{"formula": "ZnInGaO4", "sg": "R3m", "case": "Re on In's site, ordered model, charge +1, 3 unpaired electrons, no free-carrier scattering, 1e20 defects/cm³, averaged over directions", "xc": "PBEsol (partly with r2SCAN force constants) + T-matrix and Boltzmann transport", "remark": "the same calculation in r2SCAN missed its lab check on dopants that give free carriers; the defect's scattering is probably a little low; leaves out scattering by the defect's spin or reorientation; the real, disordered material conducts heat much less well; probably a little high, from the phonon mesh", "loss of lattice thermal conductivity (LTC) at 300 K [%]": 6.8, "300 K thermal resistivity rise due to defects [m K/kW]": 3.2}
{"formula": "zinc-blende ZnSe", "sg": "F-43m", "case": "Ge_Zn center, defect conc. 1E20/cm³, charge 0", "xc": "PBEsol (partly with r2SCAN force constants) + T-matrix and Boltzmann transport", "remark": "the same calculation in r2SCAN missed its lab check; from a small supercell, whose images affect the defect strongly", "loss of lattice thermal conductivity (LTC) at 300 K [%]": 46, "300 K thermal resistivity rise due to defects [m K/kW]": 46}